{"compound": "Mo3 Si1", "space_group": "Pm-3n", "method": "r²SCAN", "mean net Bader charge per Mo atom [e]": 0.20, "mean net Bader charge per Si atom [e]": -0.61}